Calculations on adsorbed Si₂Cl₆ on iPr-amd-precovered (1.3 nm⁻²) Ni/Si-terminated NiSi(111) (1.54 nm² cell, iPr-amd: N,N'-diisopropylacetamidinate) with optB88-vdW//rev-vdW-DF2 (remark: the same calculation in rev-vdW-DF2 missed its lab check on clean surfaces) yield an adsorption energy (negative if bound) of -0.87 eV.